Calculated properties

compound, space group, system, functional, result
VSn2TaTe7Se, Pm, -, r2SCAN+D3(BJ), mean distance from Se to its 3 nearest neighbours 2.665 Å; mean distance from Te to its 3 nearest neighbours 2.863 Å
La2YPt2, P4/mbm, "neutral O at an interstitial site, 30-atom host supercell, chemical potentials taken from the elemental phases", r2SCAN, formation energy -6.0 eV